1. Cs4Fe2O3Te2 (P-3m1): r2SCAN+rVV10 formation energy -1.44 eV per atom
2. Li4ZnP2 (R3m): LAK formation energy -0.69 eV per atom